Calculations on K₂CdTiO₄ (space group No. 82) with vdW-DF-C09 (remark: doubtful) yield a hole mass (harmonic mean over directions) of 5.990 m_e.

Calculations on Mg3Hg2Se5 (space group I-4m2) with r2SCAN yield a hole mass (harmonic mean over directions) of 0.400 m_e.